Computed values

Q: What does r2SCAN meta-GGA give for an In atom (bonded to 6 O; 3.78 Å from the defect) at an O vacancy holding one H (charge +1; as H on metal; the missing O was bonded to 2 Ga and 1 Zn; nearest metals Ga at 1.7 Å, Ga at 1.9 Å, Zn at 2.3 Å, Ga at 3.6 Å and In at 3.8 Å) in amorphous InGaZnO4 of low density (4.75 g/cm³) (remark: such values missed their lab check, which had only other elements; a learned potential made the glass)?
A: The C_Q(¹¹⁵In) is -91 MHz and the quadrupole asymmetry parameter η is 0.56.

Q: What does LAK on r2SCAN geometries give for an In atom (bonded to 5 O at 2.08 to 2.35 Å) in amorphous In₂O₃ (sample 3, generated by quenching, no defect introduced) (remark: such values missed their lab check, which had only other elements; a learned potential made the glass)?
A: The C_Q(¹¹⁵In) is -203 MHz.

Task: estimate the LAK on r2SCAN geometries result for an In atom (neighbours O at 2.04, 2.09, 2.14 and 2.17 Å; nearest metal Zn at 3.25 Å; 2.22 Å from the defect) at an O vacancy (charge +2; the missing O was bonded to 2 In and 1 Ga; nearest metals In at 2.2 Å, Ga at 2.7 Å, Zn at 2.7 Å, In at 2.7 Å and Zn at 3.0 Å) in amorphous oxide with a metal composition of In:Ga:Zn = 2:1:1 (remark: such values missed their lab check, which had only other elements; a learned potential made the glass).
Answer: C_Q(¹¹⁵In) 235 MHz and quadrupole asymmetry parameter η 0.70

Q: What does HSE06 on r2SCAN geometries give for an In atom (bonded to 6 O at 2.09 to 2.40 Å) in amorphous oxide with a metal composition of In:Ga:Zn = 4:1:1 (sample 4, generated by quenching, no defect introduced) (remark: such values missed their lab check, which had only other elements; a learned potential made the glass)?
A: The C_Q(¹¹⁵In) is -222 MHz.

Q: What does r2SCAN meta-GGA give for an In atom (bonded to 5 O; 2.49 Å from the defect) at interstitial H (charge +1; as a hydroxyl; nearest metals Zn at 2.5 Å, In at 2.5 Å, Ga at 2.5 Å, Zn at 2.6 Å and In at 2.7 Å) in amorphous oxide with a metal composition of In:Ga:Zn = 1:3:2 (remark: such values missed their lab check, which had only other elements; a learned potential made the glass)?
A: The C_Q(¹¹⁵In) is 214 MHz and the quadrupole asymmetry parameter η is 0.88.

Task: estimate the r2SCAN meta-GGA result for an In atom (bonded to 6 O; 2.87 Å from the defect) at interstitial H (charge -1; as H on metal; nearest metals In at 1.8 Å, In at 2.0 Å, Ga at 2.4 Å, In at 2.9 Å and In at 3.5 Å) in amorphous In-Ga mixed oxide with a molar In-to-Ga ratio of 3:1 (remark: such values missed their lab check, which had only other elements; a learned potential made the glass; usually not the lowest form at this charge; includes a lasting rearrangement of the glass).
Answer: C_Q(¹¹⁵In) -122 MHz and quadrupole asymmetry parameter η 0.66

Q: What does r2SCAN meta-GGA give for an In atom (bonded to 5 O; 2.62 Å from the defect) at interstitial H (charge +1; as a hydroxyl; nearest metals Zn at 2.4 Å, Zn at 2.5 Å, Zn at 2.5 Å, Zn at 2.5 Å and In at 2.6 Å) in amorphous In-Zn mixed oxide with a molar In-to-Zn ratio of 1:3 (remark: such values missed their lab check, which had only other elements; a learned potential made the glass)?
A: The C_Q(¹¹⁵In) is 227 MHz and the quadrupole asymmetry parameter η is 0.51.

Task: estimate the HSE06 on r2SCAN geometries result for an In atom (bonded to 4 O and 1 H; to 5 O without the defect; 1.98 Å from the defect) at interstitial H (charge -1; as H on metal; nearest metals Ga at 1.8 Å, In at 2.0 Å, In at 2.7 Å, In at 3.1 Å and In at 3.4 Å) in amorphous In-Ga mixed oxide with a molar In-to-Ga ratio of 1:1 (remark: such values missed their lab check, which had only other elements; a learned potential made the glass; usually not the lowest form at this charge; includes a lasting rearrangement of the glass).
Answer: C_Q(¹¹⁵In) -294 MHz

Q: What does HSE06 on r2SCAN geometries give for an In atom (bonded to 5 O and 1 H; to 6 O without the defect; 1.97 Å from the defect) at an O vacancy holding one H (charge +1; as H on metal; the missing O was bonded to 1 In and 3 Zn; nearest metals Zn at 1.7 Å, In at 2.2 Å, Zn at 2.4 Å, Zn at 2.5 Å and In at 3.3 Å) in amorphous In-Zn oxide (In:Zn = 1:1) (remark: such values missed their lab check, which had only other elements; a learned potential made the glass)?
A: The C_Q(¹¹⁵In) is -66 MHz.

Task: estimate the r2SCAN meta-GGA result for an In atom (bonded to 6 O; 3.80 Å from the defect) at interstitial H (charge +1; as a hydroxyl; nearest metals In at 2.4 Å, In at 2.6 Å, In at 2.7 Å, In at 2.7 Å and Ga at 2.9 Å) in amorphous In-Ga mixed oxide with a molar In-to-Ga ratio of 2:1 (remark: such values missed their lab check, which had only other elements; a learned potential made the glass).
Answer: C_Q(¹¹⁵In) 207 MHz and quadrupole asymmetry parameter η 0.25

Q: What does LAK on r2SCAN geometries give for an In atom (bonded to 6 O; 3.82 Å from the defect) at an O vacancy (charge 0; the missing O was bonded to 4 In; nearest metals In at 1.9 Å, In at 2.1 Å, In at 2.3 Å, In at 2.3 Å and In at 3.4 Å) in amorphous oxide with a metal composition of In:Ga:Zn = 10:1:1 (remark: such values missed their lab check, which had only other elements; a learned potential made the glass; the sign means little, as η is near 1)?
A: The C_Q(¹¹⁵In) is -201 MHz.

Q: What does HSE06 on r2SCAN geometries give for an In atom (bonded to 5 O; 2.87 Å from the defect) at interstitial H (charge +1; as a hydroxyl; nearest metals Ga at 2.4 Å, In at 2.6 Å, In at 2.9 Å, In at 2.9 Å and In at 3.1 Å) in amorphous In-Ga-Zn oxide (In:Ga:Zn = 3:2:1) (remark: such values missed their lab check, which had only other elements; a learned potential made the glass; includes a lasting rearrangement of the glass)?
A: The C_Q(¹¹⁵In) is -302 MHz.

Task: estimate the r2SCAN meta-GGA result for an In atom (bonded to 6 O; 2.73 Å from the defect) at interstitial H (charge -1; as a hydroxyl; nearest metals Zn at 2.3 Å, Zn at 2.5 Å, Zn at 2.7 Å, In at 2.7 Å and In at 2.8 Å) in amorphous oxide with a metal composition of In:Ga:Zn = 4:2:3 (remark: such values missed their lab check, which had only other elements; a learned potential made the glass; it may ionize in a larger cell; metals trap two of the electrons, and in HSE06 such forms are almost never as stable as charge +1).
Answer: C_Q(¹¹⁵In) -163 MHz and quadrupole asymmetry parameter η 0.57

Q: What does r2SCAN meta-GGA give for an In atom (bonded to 6 O; 3.68 Å from the defect) at interstitial H (charge -1; as H on metal; nearest metals Zn at 1.7 Å, Ga at 1.9 Å, Ga at 2.5 Å, Ga at 2.8 Å and Zn at 3.1 Å) in amorphous oxide with a metal composition of In:Ga:Zn = 1:2:1 (remark: such values missed their lab check, which had only other elements; a learned potential made the glass; usually not the lowest form at this charge; includes a lasting rearrangement of the glass)?
A: The C_Q(¹¹⁵In) is 179 MHz and the quadrupole asymmetry parameter η is 0.78.

Q: What does HSE06 on r2SCAN geometries give for an In atom (bonded to 5 O; to 6 O without the defect; 3.38 Å from the defect) at interstitial H (charge -1; as a hydroxyl; nearest metals Zn at 2.4 Å, Zn at 2.5 Å, In at 2.5 Å, In at 2.9 Å and In at 3.3 Å) in amorphous In-Ga-Zn oxide (In:Ga:Zn = 5:1:3) (remark: such values missed their lab check, which had only other elements; a learned potential made the glass; it may ionize in a larger cell; metals trap two of the electrons, and in HSE06 such forms are almost never as stable as charge +1; includes a lasting rearrangement of the glass)?
A: The C_Q(¹¹⁵In) is -308 MHz.

Task: estimate the r2SCAN meta-GGA result for an In atom (bonded to 6 O; 3.37 Å from the defect) at interstitial H (charge -1; as a hydroxyl; nearest metals Ga at 2.7 Å, In at 2.7 Å, In at 2.8 Å, In at 2.9 Å and In at 3.1 Å) in amorphous oxide with a metal composition of In:Ga:Zn = 2:2:1 (remark: such values missed their lab check, which had only other elements; a learned potential made the glass; metals trap two of the electrons, and in HSE06 such forms are almost never as stable as charge +1).
Answer: C_Q(¹¹⁵In) 240 MHz and quadrupole asymmetry parameter η 0.42